Simulation summary

Crystal, Space group, System, Method, Magnetic moment per atom [μ_B/atom]
MnB4, "Pnnm, No. 58", "+3% biaxial strain in the (100) plane, other dimensions held", DFT-PBEsol, 0.12
NiRu3Co2, "Amm2, No. 38", -, DFT (r2SCAN), 0.65
Rh2CoPtAl4, R-3m, -, DFT (LDA), 0.09
Cr3MnSe8, "R-3m, No. 166", -3% biaxial strain in the (0001) plane, r2SCAN+rVV10, 0.81
VGeO4, I41md, -, LDA+U, 0.17
Sr2CaRuO6, I4/m, -0.8% biaxial strain in the (001) plane, hybrid DFT (HSE06), 0.20
Ca2HfFeO6, Fm-3m, on the lattice of Ba2HfFeO6, DFT-PBEsol, 0.20
CoRh2Pd2, "I4/mmm, No. 139", on the lattice of CoPt2Pd2, DFT (r2SCAN), 0.98